First-principles data

| Compound | Symmetry | Functional | Remark | E_form [eV per atom] |
|---|---|---|---|---|
| Ca2Pd2In | Immm, No. 71 | PET-OMAD-S (machine-learned potential) | - | -0.7 |
| Cs2KAl3Bi3H3 | R3 | HSE06 | - | -0.3 |
| CrMoSi3C5 | R3m | LDA | doubtful: it includes the strain energy of another functional's geometry | 0.2 |
| Mg2Ge2P3Sb | C2, No. 5 | PET-OMat-S+D3(BJ) (machine-learned potential) | - | -0.2 |
| In4PAsSb2 | R3m, No. 160 | GAM | - | 0.0 |
| AgNaSn2I6 | R3, No. 146 | WC | - | -0.9 |
| Ba4AsBr2Cl3 | Imm2, No. 44 | AM05 | - | -2.3 |
| WHfS4 | P-6m2, No. 187 | r2SCAN+D3(BJ) | - | -1.2 |
| ZrTiMoN3 | P312, No. 149 | HSE06 | - | -1.1 |
| LuRhF6 | R-3 | PET-MAD-S 1.6+D3(BJ) (machine-learned potential) | - | -3.1 |
| CrMo2Ru6Si3 | Immm | SevenNet-0 (machine-learned potential) | - | -0.4 |
| La2SbSe | P4/mmm | PBEsol | - | -1.6 |
| TiRhPdCu | Pmmm | PBEsol | - | -0.6 |
| Pt3TeS2Se3 | Cm, No. 8 | r2SCAN+rVV10 | - | -0.4 |
| Cs2CoCl6 | Fm-3m, No. 225 | r2SCAN | - | -1.4 |
| Y3PdAg2 | P4/mmm, No. 123 | LDA | doubtful: it includes the strain energy of another functional's geometry | -0.5 |
| MgV4GaC2 | P-6m2 | PBEsol | - | -0.5 |
| Cs2NaInCl4 | P2/m, No. 10 | PBEsol | - | -1.6 |
| Ba2CdAl2O6 | C2/m, No. 12 | PBEsol | - | -2.4 |
| Au2Ag2In3Sn5 | Fmm2, No. 42 | TM | doubtful: it includes the strain energy of another functional's geometry | -0.1 |
| TiMoSi2C4 | P3m1, No. 156 | HSE06 | - | 0.1 |
| MgSn2 | R32, No. 155 | PBEsol | - | -0.1 |
| TaNb2Au6In3 | Cmmm, No. 65 | LDA | doubtful: it includes the strain energy of another functional's geometry | -0.2 |
| Ga3AlP3N | Pm, No. 6 | PBEsol | - | -0.4 |
| PbMg2SeTe2 | Cm | r2SCAN | - | -0.9 |
| Li2AlGaI8 | C2, No. 5 | LDA | doubtful: it includes the strain energy of another functional's geometry | -1.1 |
| Sr2CdO2ClBr | I4mm, No. 107 | MACE-MPA-0 (machine-learned potential) | - | -2.2 |
| double perovskite Ba2MgMoO6 | - | HSE06 | - | -2.7 |
| La4Zn2O | I4/mmm, No. 139 | PBEsol | - | -0.9 |
| Ba3GeSe5 | I4/mcm | MACE-MPA-0+D3(BJ) (machine-learned potential) | - | -1.5 |
| Pb2CdSnTe4 | R-3m, No. 166 | MACE-MPA-0 (machine-learned potential) | - | -0.4 |
| Sr2ZnI6 | C2/m, No. 12 | r2SCAN | doubtful: it includes the strain energy of another functional's geometry | -1.6 |